Calculated properties

crystal  symmetry  case  method  remark  result
alpha-quartz silicon(IV) oxide  P3_221, No. 154  C(O)–C(O) center  PBE0  C_O–C_O(-2) has rearranged away from the named sites  (2-/-) CTL above the VBM 7.64 eV
anatase titanium(IV) oxide  -  Zn(i) center, at the defect's most favorable μ limit  r2SCAN with HSE06 band edges  further charges may be stable  defect formation enthalpy with the Fermi energy at midgap -1.90 eV
Au3SnP7  P2_1/m, No. 11  (100) slab, outermost layer Au2Sn, subsurface 2 P  r2SCAN  -  half the trace of the surface stress tensor (tensile positive) 0.3 N/m
zircon-type hafnium(IV) silicate  -  H(i)–Si(Hf) center  HSE06  -  association energy (> 0 is attractive) for Fermi level in the middle of the gap 1.10 eV; association energy (> 0 is attractive) for neutral defects 2.74 eV